Calculated properties

C10H9Cl2NO3 (space group P-1) was studied in r²SCAN+rVV10, where its hole mass (along a) equals 3.7 m_e.

Within r²SCAN, tetragonal BaRuSn4 (space group I4/mcm) is found to have a quadrupole coupling size (Ru) of 10.7 MHz, a highest NQR line (Ru) of 3.21 MHz, a field gradient Vzz (Sn) of 16.0 ×10²¹ V/m² and a field gradient's asymmetry (Sn) of 0.38.

Within r²SCAN, hexagonal YFe3Co2 (space group P6/mmm) is found to have a permittivity at 633 nm (ε1) of -1.4 and a permittivity at 633 nm (ε2) of 21.

Within r²SCAN+rVV10, Tl2Sr(SeO3)2 (space group C2/m) is found to have a formation energy of -1.4 eV per atom.

Within r²SCAN, cubic HfTcFeSb (space group F-43m) is found to have a nearest neighbours (Hf–Fe) of 2.73 Å, a nearest neighbours (Hf–Tc) of 2.73 Å and a nearest neighbours (Tc–Sb) of 2.73 Å.

trigonal LaAuZnP2 (space group P3m1) was studied in r²SCAN (remark: elastically unstable), where its elastic constant (C11) equals 156 GPa, its elastic constant (C12) equals 49.5 GPa, its elastic constant (C13) equals 43.4 GPa, its elastic constant (C33) equals 149 GPa, its elastic constant (C44) equals -13.5 GPa and its elastic constant (C14) equals -1.2 GPa.

cubic Ra2MnCmO6 (space group Fm-3m) was studied in r²SCAN+U, where its net moment equals 9 μB per formula unit, its magnetisation equals 0.71 T and its spin polarisation at Fermi level equals 100 %.

Within r²SCAN+rVV10, monoclinic KYCl4 (space group P2/c) is found to have a mean Bader basin volume (K) of 20.6 Å³, a mean Bader basin volume (Y) of 14.4 Å³ and a mean Bader basin volume (Cl) of 34.6 Å³.

Within r²SCAN, monoclinic Tl3Cd2SbO6 (space group C2/m) is found to have a field gradient Vzz (Cd) of 9.06 ×10²¹ V/m², a field gradient's asymmetry (Cd) of 0.87, a field gradient Vzz (Sb) of 4.57 ×10²¹ V/m², a field gradient's asymmetry (Sb) of 0.54, a quadrupole coupling size (Sb) of 60.1 MHz and a highest NQR line (Sb) of 17.1 MHz.

Within r²SCAN, orthorhombic ScAu4Si2 (space group Cmmm) is found to have an interband ε2 (3 eV) of 15 and an interband ε2 (5 eV) of 6.6.

Within r²SCAN+rVV10, monoclinic Li3BiI6 (space group C2) is found to have a hole mass (at 7° from a) of 0.78 m_e, a hole mass (at 7° from the normal to the ab plane) of 1.1 m_e and a hole mass (along b) of 1.6 m_e.

monoclinic NaInP2O7 (space group P21/c) was studied in r²SCAN, where its electrons per atom (filled shells, In 5s) equals 0.5, its band centre from the valence band top (filled shells, In 5s) equals -6.34 eV, its electrons per atom (filled shells, In 5p) equals 0.7, its band centre from the valence band top (filled shells, In 5p) equals -4.65 eV, its electrons per atom (filled shells, P 3p) equals 1.1 and its band centre from the valence band top (filled shells, P 3p) equals -5.06 eV.

rhombohedral Cs2NaRh3F12 (space group R-3m) was studied in r²SCAN shifted to the HSE06 gap, where its refractive index at 589 nm (across c) equals 1.74 and its refractive index at 589 nm (along c) equals 1.66.

rhombohedral Mg2Nb2Ir3 (space group R-3m) was studied in r²SCAN, where its permittivity at 633 nm (ε1) equals 9.7 and its permittivity at 633 nm (ε2) equals 22.

Within r²SCAN, NiRh2Cu6 (space group P-1) is found to have an electrons per atom (filled shells, Ni 3d) of 8.9, a band centre from the Fermi level (filled shells, Ni 3d) of -1.54 eV, an electrons per atom (filled shells, Rh 4d) of 8.5, a band centre from the Fermi level (filled shells, Rh 4d) of -2.65 eV, an electrons per atom (filled shells, Cu 3d) of 9.8 and a band centre from the Fermi level (filled shells, Cu 3d) of -2.81 eV.

Y4ScAg5 (space group P4/mmm) was studied in r²SCAN, where its absorption of a small sphere in water (400 to 700 nm) equals 33 μm²/μm³ and its absorption of a small sphere in water (700 to 1350 nm) equals 7.9 μm²/μm³.